Simulation summary

Calculations on TiNbZn4 (space group Pmmm) with r2SCAN meta-GGA yield a ⟨V_Bader⟩(Ti) of 11.8 Å3, a ⟨V_Bader⟩(Nb) of 15.9 Å3 and a ⟨V_Bader⟩(Zn) of 15.7 Å3.
With r2SCAN+rVV10, we obtain for C6HCl4NO2 (space group P-1) a ⟨V_Bader⟩(C) of 9.1 Å3, a ⟨V_Bader⟩(H) of 6.0 Å3, a ⟨V_Bader⟩(O) of 16.8 Å3, a ⟨V_Bader⟩(N) of 6.3 Å3 and a ⟨V_Bader⟩(Cl) of 28.9 Å3.
Calculations on La2TiO5 (space group Pnma) with r2SCAN meta-GGA yield a ⟨V_Bader⟩(La) of 18.7 Å3, a ⟨V_Bader⟩(Ti) of 7.9 Å3 and a ⟨V_Bader⟩(O) of 15.7 Å3.
With r2SCAN+U, we obtain for TlNpVO6 (space group C2) a ⟨V_Bader⟩(Tl) of 31.8 Å3, a ⟨V_Bader⟩(Np) of 15.5 Å3, a ⟨V_Bader⟩(V) of 7.5 Å3 and a ⟨V_Bader⟩(O) of 17.6 Å3.
With r2SCAN meta-GGA, we obtain for NiPt5Zn2 (space group Pbam) a ⟨V_Bader⟩(Ni) of 10.3 Å3, a ⟨V_Bader⟩(Pt) of 16.8 Å3 and a ⟨V_Bader⟩(Zn) of 9.7 Å3.
With r2SCAN meta-GGA, we obtain for Sr2CuAu (space group P2_1/m) a ⟨V_Bader⟩(Sr) of 22.5 Å3, a ⟨V_Bader⟩(Cu) of 31.1 Å3 and a ⟨V_Bader⟩(Au) of 39.3 Å3.
With r2SCAN+rVV10, we obtain for Pb2CeF8 (space group C2/m) a ⟨V_Bader⟩(Pb) of 19.1 Å3, a ⟨V_Bader⟩(Ce) of 14.8 Å3 and a ⟨V_Bader⟩(F) of 12.9 Å3.
Calculations on Rh6Al2B (space group Fm-3m) with r2SCAN meta-GGA yield a ⟨V_Bader⟩(Rh) of 16.8 Å3, a ⟨V_Bader⟩(Al) of 6.6 Å3 and a ⟨V_Bader⟩(B) of 5.1 Å3.
Calculations on Sr2FeH6 (space group Fm-3m) with r2SCAN meta-GGA yield a ⟨V_Bader⟩(Sr) of 17.9 Å3, a ⟨V_Bader⟩(Fe) of 11.3 Å3 and a ⟨V_Bader⟩(H) of 9.0 Å3.
Calculations on CaCuP4O12 (space group C2/c) with r2SCAN+U yield a ⟨V_Bader⟩(Ca) of 11.9 Å3, a ⟨V_Bader⟩(Cu) of 8.9 Å3, a ⟨V_Bader⟩(P) of 2.9 Å3 and a ⟨V_Bader⟩(O) of 16.1 Å3.
With r2SCAN meta-GGA, we obtain for Co6AgP4 (space group P-6m2) a ⟨V_Bader⟩(Co) of 9.7 Å3, a ⟨V_Bader⟩(Ag) of 14.2 Å3 and a ⟨V_Bader⟩(P) of 12.7 Å3.
Calculations on YMgInS4 (space group Imma) with r2SCAN meta-GGA yield a ⟨V_Bader⟩(Y) of 14.1 Å3, a ⟨V_Bader⟩(Mg) of 5.8 Å3, a ⟨V_Bader⟩(In) of 19.4 Å3 and a ⟨V_Bader⟩(S) of 31.1 Å3.
With r2SCAN meta-GGA, we obtain for Y2RhIr3 (space group R-3m) a ⟨V_Bader⟩(Y) of 14.1 Å3, a ⟨V_Bader⟩(Rh) of 17.8 Å3 and a ⟨V_Bader⟩(Ir) of 20.2 Å3.
Calculations on Sc4AgZn3 (space group R-3m) with r2SCAN meta-GGA yield a ⟨V_Bader⟩(Sc) of 12.3 Å3, a ⟨V_Bader⟩(Ag) of 27.7 Å3 and a ⟨V_Bader⟩(Zn) of 24.7 Å3.
Calculations on Y2HfPt2 (space group P4/mbm) with r2SCAN meta-GGA yield a ⟨V_Bader⟩(Y) of 15.9 Å3, a ⟨V_Bader⟩(Hf) of 21.1 Å3 and a ⟨V_Bader⟩(Pt) of 29.7 Å3.
Calculations on Ti3AgN (space group Cmcm) with r2SCAN meta-GGA yield a ⟨V_Bader⟩(Ti) of 11.5 Å3, a ⟨V_Bader⟩(Ag) of 24.9 Å3 and a ⟨V_Bader⟩(N) of 11.8 Å3.
With r2SCAN+rVV10, we obtain for RbPbScCl6 (space group P-31c) a ⟨V_Bader⟩(Rb) of 28.8 Å3, a ⟨V_Bader⟩(Pb) of 24.6 Å3, a ⟨V_Bader⟩(Sc) of 9.7 Å3 and a ⟨V_Bader⟩(Cl) of 35.3 Å3.
Calculations on AgBeF3 (space group C2/c) with r2SCAN meta-GGA yield a ⟨V_Bader⟩(Ag) of 18.1 Å3, a ⟨V_Bader⟩(Be) of 1.3 Å3 and a ⟨V_Bader⟩(F) of 14.0 Å3.
Calculations on Rb3U2NpO9 (space group P-3m1) with r2SCAN+U yield a ⟨V_Bader⟩(Rb) of 22.1 Å3, a ⟨V_Bader⟩(U) of 15.3 Å3, a ⟨V_Bader⟩(Np) of 15.1 Å3 and a ⟨V_Bader⟩(O) of 14.6 Å3.
Calculations on LaScZnGa (space group F-43m) with r2SCAN meta-GGA yield a ⟨V_Bader⟩(La) of 23.3 Å3, a ⟨V_Bader⟩(Sc) of 14.0 Å3, a ⟨V_Bader⟩(Zn) of 24.8 Å3 and a ⟨V_Bader⟩(Ga) of 29.0 Å3.
With r2SCAN+rVV10, we obtain for InAl4Se7 (space group Pmn21) a ⟨V_Bader⟩(In) of 31.2 Å3, a ⟨V_Bader⟩(Al) of 6.2 Å3 and a ⟨V_Bader⟩(Se) of 38.0 Å3.
Calculations on FeNi (space group P6_3/mmc) with r2SCAN meta-GGA yield a ⟨V_Bader⟩(Fe) of 10.9 Å3 and a ⟨V_Bader⟩(Ni) of 11.5 Å3.
With r2SCAN meta-GGA, we obtain for Ca6MgNi (space group R-3m) a ⟨V_Bader⟩(Ca) of 26.8 Å3, a ⟨V_Bader⟩(Mg) of 77.5 Å3 and a ⟨V_Bader⟩(Ni) of 55.8 Å3.
Calculations on ScMn2Co9 (space group R-3m) with r2SCAN meta-GGA yield a ⟨V_Bader⟩(Sc) of 10.6 Å3, a ⟨V_Bader⟩(Mn) of 12.2 Å3 and a ⟨V_Bader⟩(Co) of 12.9 Å3.
With r2SCAN+U+rVV10, we obtain for Ni2(TeO3)Cl2 (space group P2_1/m) a ⟨V_Bader⟩(Ni) of 9.4 Å3, a ⟨V_Bader⟩(Te) of 19.5 Å3, a ⟨V_Bader⟩(Cl) of 26.5 Å3 and a ⟨V_Bader⟩(O) of 12.5 Å3.
With r2SCAN meta-GGA, we obtain for V3Mn (space group Cmcm) a ⟨V_Bader⟩(V) of 12.3 Å3 and a ⟨V_Bader⟩(Mn) of 14.5 Å3.
Calculations on Ta3Zn3N (space group Fd-3m) with r2SCAN meta-GGA yield a ⟨V_Bader⟩(Ta) of 15.2 Å3, a ⟨V_Bader⟩(Zn) of 13.8 Å3 and a ⟨V_Bader⟩(N) of 9.7 Å3.
Calculations on Ca2AgSbSe4 (space group P2/m) with r2SCAN+rVV10 yield a ⟨V_Bader⟩(Ag) of 20.1 Å3, a ⟨V_Bader⟩(Ca) of 13.8 Å3, a ⟨V_Bader⟩(Sb) of 21.7 Å3 and a ⟨V_Bader⟩(Se) of 32.4 Å3.
Calculations on Ca2Ir3Al9 (space group C2/c) with r2SCAN meta-GGA yield a ⟨V_Bader⟩(Ca) of 13.0 Å3, a ⟨V_Bader⟩(Ir) of 39.9 Å3 and a ⟨V_Bader⟩(Al) of 10.1 Å3.
With r2SCAN meta-GGA, we obtain for Fe6Zn2C (space group P4/mmm) a ⟨V_Bader⟩(Fe) of 11.4 Å3, a ⟨V_Bader⟩(Zn) of 12.8 Å3 and a ⟨V_Bader⟩(C) of 9.0 Å3.
Calculations on CuC6N2H4SCl (space group Ima2) with r2SCAN+rVV10 yield a ⟨V_Bader⟩(Cu) of 14.0 Å3, a ⟨V_Bader⟩(C) of 10.0 Å3, a ⟨V_Bader⟩(N) of 12.9 Å3, a ⟨V_Bader⟩(H) of 6.0 Å3, a ⟨V_Bader⟩(S) of 20.1 Å3 and a ⟨V_Bader⟩(Cl) of 30.4 Å3.
With r2SCAN meta-GGA, we obtain for La2CrGa6 (space group Fm-3m) a ⟨V_Bader⟩(La) of 22.5 Å3, a ⟨V_Bader⟩(Cr) of 14.8 Å3 and a ⟨V_Bader⟩(Ga) of 21.1 Å3.